First-principles data

## As2BaCuNi (space group I-4m2, No. 119), (100)-oriented surface, d_slab = 8.4 Å
GGA-PBE results
average nearest-neighbour interatomic distance: 2.548 Å
film thickness (nucleus to nucleus): 6.840 Å
smallest interatomic separation: 2.310 Å

## ordered PbSe0.5Te0.5 (space group Pmc2_1, No. 26), (010)-oriented surface, d_slab = 15.0 Å
GGA-PBEsol results
average nearest-neighbour interatomic distance: 2.954 Å
film thickness (nucleus to nucleus): 14.22 Å
smallest interatomic separation: 2.811 Å

## Sb2SnTe4 (space group R-3m, No. 166), two-dimensional crystal, 2L
rev-vdW-DF2 results
average nearest-neighbour interatomic distance: 3.075 Å
vertical distance between the top and bottom atoms: 25.03 Å
average layer-to-layer distance: 13.91 Å

## GeNiPdSi (space group Pmn2_1, No. 31), (100)-oriented surface, d_slab = 3.5 Å
GGA-PBE results
average nearest-neighbour interatomic distance: 2.274 Å
film thickness (nucleus to nucleus): 2.218 Å
smallest interatomic separation: 2.196 Å